DFT results

Crystal	Symmetry	Case	Method	Remark	Result
Sn substitution at W paired with a neighbouring H adatom, free-standing 2D 2H-WS₂	-	-	HSE06 hybrid DFT	-	maximum stable charge state 1 e; lowest accessible stable charge state q -1 e
amorphous In-Zn-O with In:Zn = 1:5	-	H atom (neighbours Zn at 1.82 Å (which has 3 O), In at 2.04 Å (5 O); nearest O at 2.69 and 2.75 Å) at an O vacancy holding one H (charge +1; as H on metal; the missing O was bonded to 2 In and 2 Zn; nearest metals Zn at 2.0 Å, In at 2.2 Å, Zn at 2.3 Å, In at 2.4 Å and In at 2.8 Å)	r2SCAN meta-GGA	such values missed their lab check, which had only other elements; a learned potential made the glass	quadrupolar coupling C_Q(²H) 0.027 MHz; electric-field-gradient (EFG) asymmetry η 0.68
BP (F-43m) at a substitutional Se doping level of 6.7×10²⁰ cm⁻³ (P-site dopant fraction x = 1.56%)	-	periodic array of neutral dopants, at the undoped r2SCAN lattice, no spin-orbit coupling	r2SCAN meta-GGA	not checked against measurements	EF − EC (undoped host with the same number of electrons in jellium) 0.193 eV
bixbyite yttrium(III) oxide	-	Ca–Zr complex (CaY–ZrY), charge -1, spin 1/2, on the Y site with 6 O at a mean 2.28 Å and the Y site with 6 O at a mean 2.28 Å, about C1 symmetry, nucleus: Y with 6 O at 2.24 to 2.39 Å, 3.8 Å from the atom with the most spin	HSE06 hybrid DFT	-	net unpaired spin inside the atomic Voronoi polyhedron 0.124 electrons; s-orbital spin population in the atom's PAW sphere 0.004 electrons; local p-channel spin population (PAW-sphere projection) 0.017 electrons; Nd↑ − Nd↓ in the atom's PAW sphere 0.061 electrons; f-orbital spin population in the atom's PAW sphere 0.004 electrons
Mo	Im-3m	randomly placed Ir atoms on Mo sites, 12.0 per 100 lattice sites	LDA on PBEsol geometries	-	electronic density of states at the Fermi energy, N(EF) 0.78 states/(eV atom)
rhombohedral lanthanum aluminum oxide	-	Si–vacancy complex (SiAl–VO), in its lowest form at each charge	DD-r²SCAN	rough, as the host's stress is far from linear; the pair may not be bound; the supercell may bias an open shell's anisotropy; not checked against measurements	lowest of the three principal elastic dipole components, charge +2, Fermi level pinned to the VBM (positive = lattice dilation) -6.8 eV; middle eigenvalue of the elastic dipole tensor, charge state +2, EF at the valence band maximum (positive for lattice expansion) -3.5 eV; highest principal component of the elastic dipole tensor, P_max (charge state +2, Fermi level at the valence band maximum, positive for expansion of the host) -2.6 eV
reaction 1/2 [Cu(iPr-amd)]2(g) + 2 Al(CH3)3(g) → CuAl(s) + Al(iPr-amd)(CH3)2(g) + 4 CH3(g)	-	iPr-amd: N,N'-diisopropylacetamidinate	r²SCAN+rVV10//rev-vdW-DF2	this method missed its lab check, putting depositions too far uphill	ZPE-uncorrected reaction energy (electronic energies only) 3.77 eV; free energy of reaction, ΔGr, at 200 °C and a partial pressure of 1 bar for each gas 1.90 eV; free energy of reaction, ΔGr, at 300 °C and a partial pressure of 1 bar for each gas 1.57 eV; free energy of reaction, ΔGr, at 400 °C and a partial pressure of 1 bar for each gas 1.25 eV
amorphous In-Ga-Zn oxide (In:Ga:Zn = 1:1:2)	-	O atom (neighbours Zn at 1.98 Å (which has 4 O), Zn at 2.07 Å (4 O), In at 2.14 Å (6 O), In at 2.24 Å (5 O)), defect-free, quenched sample 6, 1 eV broadening, energy scale calibrated to ZnO's measured peak	LAK with a full core hole on r²SCAN geometries	such values missed their lab check; a learned potential made the glass	oxygen K-edge photoabsorption onset (defined by σ reaching 0.25 Mb) 531.57 eV; center of mass of the O K-edge XAS spectrum between 528 and 548 eV 538.25 eV; location of the 1st of 4 maxima in the O K-edge absorption cross-section 533.7 eV; position of the 2nd of 4 oxygen K-edge absorption peaks 536.3 eV; O K-edge photoabsorption peak location (no. 3 of 4) 544.3 eV; O K-edge XAS peak position (4th of 4 peaks) 547.1 eV
γ-InSe (R3m) with Sn on 2% of the In sites (3.4×10²⁰ cm⁻³)	-	bulk layered crystal, periodic array of neutral dopants, site beside 3 Se and 1 In (in its layer's upper half, along z), at the undoped r2SCAN+rVV10 lattice, site symmetry m, no spin-orbit coupling	LAK on r²SCAN+rVV10 geometries	not checked against measurements; another form is close in energy, and other methods may prefer it	total moment μ_tot per dopant 1 μB; μ(Sn) 0.10 μB; spin moment on the atoms adjacent to Sn 0.36 μB
monoclinic hafnium dioxide	#14	In–Lu complex (InHf–LuHf), net spin 1 μB at charge -1 and 0 μB at charge -2, in a metastable form at charge -2	DD-r²SCAN	one charge is never the lowest (negative U); the pair isn't bound at some charges; such values missed their lab check	vertical optical emission energy, conduction band to defect, charge -1 before capture 3.76 eV
diamond (space group Fd-3m) doped with 3.12 at.% substitutional indium on carbon sites (5.5×10²¹ atoms/cm³)	-	periodic array of neutral dopants, at the undoped r2SCAN lattice, no spin-orbit coupling	TASK on r²SCAN geometries	not checked against measurements; its carriers are neither clearly free nor bound; the valence band edge is ill-defined	calculated mean energy of the third-lowest impurity band in the gap (above the valence band edge) 0.80 eV; calculated bottom of the third-lowest impurity band in the gap (above the valence band edge) 0.26 eV; calculated top of the third-lowest impurity band in the gap (above the valence band edge) 1.48 eV; filling of the third-lowest impurity band in the gap 59 %; share on In of the third-lowest impurity band in the gap 24 %; share on In's neighbors of the third-lowest impurity band in the gap 35 %
reaction Rh(EtCp)(chd)* → Rh(chd)* + (EtCp)* on Rh(211) precovered with 7.9 O per nm²	-	1.78 nm² cell, chd: 1,3-cyclohexadiene	harmonic transition-state theory on RPBE//rev-vdW-DF2	a lower path may have been missed; may be too fast, as any rise to the separated fragments isn't counted	log10 γ (reaction probability per gas-phase collision with the surface, no blocking by the layer, 300 °C) -25.0
amorphous indium gallium zinc oxide with an atomic ratio of In:Ga:Zn = 1:1:4	-	Zn atom (bonded to 5 O; 3.78 Å from the defect) at an O vacancy holding one H (charge -1; as H on metal; the missing O was bonded to 1 Ga and 2 Zn; nearest metals Ga at 1.6 Å, Zn at 1.7 Å, Zn at 2.3 Å, Zn at 3.1 Å and Zn at 3.2 Å)	r2SCAN meta-GGA	such values missed their lab check; a learned potential made the glass; metals trap two of the electrons, and in HSE06 such forms are almost never as stable as charge +1	⁶⁷Zn quadrupolar coupling constant C_Q -15.3 MHz; electric-field-gradient (EFG) asymmetry η 0.38
amorphous In-Ga-O with In:Ga = 1:1	-	In atom (bonded to 4 O; 3.51 Å from the defect) at an O vacancy (charge 0; the missing O was bonded to 1 In and 2 Ga; nearest metals Ga at 1.5 Å, Ga at 1.7 Å, In at 2.3 Å, In at 3.5 Å and In at 3.6 Å)	LAK on r²SCAN geometries	such values missed their lab check, which had only other elements; a learned potential made the glass	C_Q(¹¹⁵In) 315 MHz
orthorhombic Hf0.5Zr0.5O2 between TiN(111) electrodes with 5.6 more O per nm²	-	added Y atom (bonded to 7 O at 2.16 to 2.69 Å; 2.9 Å into the orthorhombic Hf0.5Zr0.5O2 from the electrode's outer plane that the polarization points towards) at Y on Hf's site (2.9 Å into the orthorhombic Hf0.5Zr0.5O2 from the electrode's outer plane that the polarization points towards) in a stack	LAK ΔSCF on r²SCAN geometries	atoms' shifts narrowly missed their lab check; one small model of the interface; the oxide has a head-to-head domain wall; a final state screened by an electron from the metal, up to 1 eV under the poorly screened one; the oxide's binding energies are probably too high	Y 3d chemical shift with respect to YF₃ vapour (solid's binding energy from the Fermi level, vapour's from the vacuum level) -8.03 eV
Al₈SbAs₇	#216	Nb-for-Al substitution (NbAl), an ordered alloy, on the 16e site with 4 As neighbours at a mean 2.48 Å	HSE06 hybrid DFT	-	ZPL (e⁻ capture at q = +1) 1.29 eV; structural relaxation energy after a defect of charge +1 captures an electron 0.14 eV; mean phonon energy ħω for electron capture at q = +1 37 meV; Huang–Rhys factor S (lower bound, electron capture, q = +1) 3.8; classical CC-diagram barrier to nonradiative electron trapping by a defect of charge +1 2.39 eV; peak photon energy emitted if electron capture by the +1 charge state is radiative 1.15 eV